When Fe7Co2Al3 in #12 is calculated with r²SCAN (remark: doubtful: it includes the strain energy of another functional's geometry), the energy relative to the Immm ordering with 67% unlike pairs is -69.41 meV/atom.